Simulation summary

compound & case & method & remark & result \\
\hline
Ge dissolved interstitially in a-SiCN:H with 39% H & E$_F$ − E$_{VBM}$ = E$_g$/2 & DD-PBE0 on r2SCAN geometries & not checked against measurements; the glass is a bond-switching model; no lower charge was tried & most stable charge state 0.00 e \\
the gas-phase dissociative ionization e⁻ + EtCp → C7H8 (SMILES CCC1=CC=C[C]1) + H⁺ + 2 e⁻ & parent molecule: ethylcyclopentadienyl radical & PBE0-D3(BJ)//ωB97X-D3(BJ) & not checked against measurements & thermochemical threshold energy at 0 K 18.39 eV \\
MoOF adsorbed on Mo(321) & - & r2SCAN+rVV10//rev-vdW-DF2 & the same calculation in rev-vdW-DF2 missed its lab check on binding energies & harmonic free energy of adsorption at 10 Pa (200 °C) -5.05 eV; harmonic free energy of adsorption at 10 Pa (300 °C) -4.75 eV; harmonic free energy of adsorption at 10 Pa (400 °C) -4.46 eV \\
electron-induced dipolar dissociation (DD) of an isolated B(OH) molecule into B⁺ and [OH]⁻ & - & ωB97M-V//ωB97X-D3(BJ) & not checked against measurements & thermochemical threshold energy at 0 K 13.39 eV \\
Si$_3$H$_8$ adsorbed on Si-terminated MnP-type RhSi(011) (axes b < a < c) & - & optB88-vdW//rev-vdW-DF2 & the same calculation in rev-vdW-DF2 missed its lab check; some starts fell apart, so it may be short-lived & adsorption energy (negative if bound) -0.88 eV; formation energy (against SiH4(g) and H2(g)) -0.68 eV \\
nitrogen-doped TiO$_2$ anatase with interstitial hydrogen (1 N in place of O and 1 H_int in 16 formula units) & cell relaxed to zero stress, most favorable configuration found, in space group Pm & r2SCAN+rVV10 & not checked against measurements & share of O in the valence band edge 0.48; share of N in the valence band edge 0.39; share of Ti in the valence band edge 0.12; share of Ti in the conduction band edge 0.97 \\
adsorbed SiH$_4$ on silicon-terminated MoSi$_2$(10$\bar{1}$1) (hexagonal polymorph) & - & RPBE//rev-vdW-DF2 & the same calculation in rev-vdW-DF2 missed its lab check & adsorption energy (negative if bound) 0.11 eV \\
a free-standing (110) film of 7 cation layers cut from rock salt (Fm-3m) MgO & bare & r2SCAN+rVV10 & not checked against measurements & spacing between cation layers 1 and 2 (counted from the surface, mean of both faces) 1.285 Å; spacing between cation layers 2 and 3 (counted from the surface, mean of both faces) 1.569 Å; spacing between cation layers 3 and 4 (counted from the surface, mean of both faces) 1.458 Å \\
α-aluminium oxide & pair made of Cl substituting for O and an Al vacancy defect, charge +1, spin 1/2, about C1 symmetry, nucleus: O with 3 Al at 1.78 to 1.87 Å, 4.3 Å from the atom with the most spin & PBEsol on HSE06 geometries & the ground state is unsure & isotropic ¹⁷O hyperfine coupling a -7.32 MHz; axial ¹⁷O hyperfine coupling b (A∥ = a + 2b) -12.0 MHz; quadrupole coupling eQVzz/h of ¹⁷O 2.68 MHz; net spin on the atom (in its Voronoi cell) 0.075 electrons \\
the aqueous cleavage of the Si-O bond of Si(OH)2F-OSiH3 (a cluster model of SiO2) by F⁻ & 3 further explicit waters, etchant at 1 mol/L, associative path & ωB97M-V/C-PCM//B3LYP-D4 & this method missed its lab check; the change with temperature is unreliable & log10 of the Eyring rate per bond in s⁻¹ (80 °C, 1 mol/L of etchant) 3.6 \\
e + Si(O)H(OH) → O + SiH(OH)+ + 2e (dissociative ionization, gas phase) & - & B2GP-PLYP-D3(BJ)//ωB97X-D3(BJ) & not checked against measurements & thermochemical threshold energy at 0 K 14.90 eV \\
Sc-doped wurtzite GaN with Sc on 50% of cation sites & (0001) growth plane, -2% biaxial strain, one quasi-random Ga$_{24}$Sc$_{24}$N$_{48}$ simulation cell, free of domain walls & LDA & the same calculation in r2SCAN+rVV10 missed its lab check & piezoelectric constant d33,f of a clamped film (along its normal) 10.40 pm/V \\
the reaction Mo(HI)NI2* → MoNI2* + HI* on Mo/N-terminated β-Mo2N(001) & - & r2SCAN+rVV10//rev-vdW-DF2 & this method puts whole depositions too far uphill & reaction energy (each species adsorbed separately) -0.31 eV \\
wurtzite AlN doped with Si (6.25% of cation sites), charge-compensated by cation vacancies (2.08% of cation sites) & (0001)-oriented film at +2% biaxial strain, single Al$_{44}$Si$_3$N$_{48}$ special quasirandom structure & LDA & not checked against measurements & static permittivity perpendicular to c (at fixed strain) 8.59; static permittivity along c (at fixed strain) 10.25 \\
gaseous HfH2Cl⁻ & anion of: chlorodihydridohafnium & ωB97M-V//ωB97X-D3(BJ) & spin-contaminated & ground-state spin multiplicity 1 \\
Ge:ZrO$_2$ (monoclinic P21/c, 12.5% cation substitution, adjacent cation planes ⊥ polar-phase a axis filled in sequence) & fully relaxed Zr$_{28}$Ge$_4$O$_{64}$ supercell & r²SCAN & not checked against measurements & energy relative to the polar Pca21 phase -30.4 meV per formula unit \\